DFT results

Compound, Case, Method, Remark, log10 of the prefactor of the reaction from the adsorbed state in s⁻¹ at 250 °C, log10 of the forward rate constant from the adsorbed state (s⁻¹) at 250 °C
bare (110) face of tungsten, "reaction [C3H8N]* + HfCl4 → Cl* + [C3H8N]HfCl3* at a full inhibitor layer of trimethylamine (bound by NMe3 → C3H8N* + ½ H2; 3.4 per nm²), lateral cell area 1.48 nm², under 10 Pa of gas", transition-state theory on r2SCAN+rVV10, not checked against measurements; includes a rearrangement of the surface; the top may be a constrained point on the way into the layer; with estimated vibrations, 11.8, 4.4
"SiOCH model surface of methylated a-SiO2 (2.8 Si-CH3/nm², 1.4 OH/nm²)", "reaction O-H* + AlHMe2 → O-AlHMe* + CH4 (AlHMe2 = hydridodimethylaluminium), lateral cell area 1.45 nm², under 10 Pa of gas", transition-state theory on r2SCAN+rVV10, this method missed its lab check on sticking probabilities; one patch of a glass that a learned potential made; the slab may have a lower form; with estimated vibrations, 12.6, 8.4
bare Ru(0001), "reaction Hf(NMe2)4 → Hf(NMe2)4* (between the inhibitors; Hf(NMe2)4 = tetrakis(dimethylamido)hafnium) at a full inhibitor layer of 1,2,4-triazole (bound by triazole → C2H3N3*; 3.8 per nm²), less one molecule per cell,, 1.57 nm² cell, gas at 10 Pa", transition-state theory on r2SCAN+rVV10, "not checked against measurements; from a constrained structure, not a true saddle; the inhibitors move aside, over an unknown barrier; the top may be a constrained point on the way into the layer; with estimated vibrations", 12.1, 10.5
a-Si3N4 slab terminated by NH2 (4.3 nm⁻²) and NH (4.3 nm⁻²), "reaction RuO4 → RuO4* (in which the surface's Si-N bond parts) at a full inhibitor layer of butylamine (bound by BuNH2 → C4H11N*; 1.7 per nm²), less one molecule per cell,, lateral cell area 1.16 nm², under 10 Pa of gas", transition-state theory on r2SCAN+rVV10, "not checked against measurements; a lower path may exist; from a constrained structure, not a true saddle; its edge-sharing tetrahedra may be unusually reactive; one patch of a glass that a learned potential made; the adsorbed precursor is ionized, so this holds only at about one per cell; the slab has a lower form; with estimated vibrations", 12.3, -12.1
bare (110) face of molybdenum, "reaction [C4H9S]* + Hf(NMe2)4 → NMe2* + [C4H9S]Hf(NMe2)3 (Hf(NMe2)4 = tetrakis(dimethylamido)hafnium) at a full inhibitor layer of butanethiol (bound by BuSH → C4H9S* + ½ H2; 5.9 per nm²), less one molecule per cell,, lateral cell area 1.54 nm², under 10 Pa of gas", transition-state theory on r2SCAN+rVV10, "not checked against measurements; from a constrained structure, not a true saddle; with estimated vibrations", 9.1, -41.4
bare (111) face of copper, "reaction [C5H4N]* + Ru(EtCp)2 → EtCp* + [C5H4N]Ru(EtCp)* (Ru(EtCp)2 = bis(ethylcyclopentadienyl)ruthenium) at a full inhibitor layer of pyridine (bound by pyridine → C5H4N* + ½ H2; 4.7 per nm²), less one molecule per cell,, lateral cell area 1.48 nm², under 10 Pa of gas", transition-state theory on r2SCAN+rVV10, "not checked against measurements; from a constrained structure, not a true saddle; with estimated vibrations", 13.9, -33.1
amorphous HfO2 film surface with an areal OH density of 6.7/nm², "reaction [C4H9S]* + Ru(EtCp)2 → EtCp* + [C4H9S]Ru(EtCp) (Ru(EtCp)2 = bis(ethylcyclopentadienyl)ruthenium) at a full inhibitor layer of butanethiol (bound by BuSH + OH* → C4H9S* + H2O; 3.3 per nm²), less one molecule per cell,, lateral cell area 1.19 nm², under 10 Pa of gas", transition-state theory on r2SCAN+rVV10, "not checked against measurements; a lower path may exist; from a constrained structure, not a true saddle; one patch of a glass that a learned potential made; the constraint may raise the top; the true top may be higher; with estimated vibrations", 12.5, -24.6
bare TiN(100), "reaction Ru(PhEt)(Et-chd) → Ru(PhEt)* + Et-chd* (Ru(PhEt)(Et-chd) = (1-ethyl-1,4-cyclohexadiene)(ethylbenzene)ruthenium) at a full inhibitor layer of butanal (bound by butanal → C4H7O* + ½ H2; 5.6 per nm²), 1.78 nm² cell, gas at 10 Pa", transition-state theory on r2SCAN+rVV10, "not checked against measurements; from a constrained structure, not a true saddle; its electronic state is in doubt; with estimated vibrations", 13.9, -40.5